First-principles data

| Compound | Functional | Remark | Reaction enthalpy at 298 K [kJ/mol] |
|---|---|---|---|
| WOCl4 + HCOOH → WO(HCOO)Cl3 + HCl (gas-phase protonolysis) | CCSD(T)//ωB97X-D3(BJ) | the same calculation in ωB97M-V missed its lab check on transition metals' reaction enthalpies | -14.1 |